First-principles data

When ZrO₂ (polar orthorhombic, No. 29) doped with Sr and Ta on 6.25% and 12.5% of the cation sites respectively (zero external stress, random alloy modelled by one Zr₂₆Ta₄Sr₂O₆₄ SQS) is calculated with r2SCAN+rVV10, the mean Bader charge on Ta atoms is 3.03 e, the mean Bader charge on Zr atoms is 2.69 e, the mean Bader charge on Sr atoms is 1.59 e and the mean Bader charge on O atoms is -1.33 e.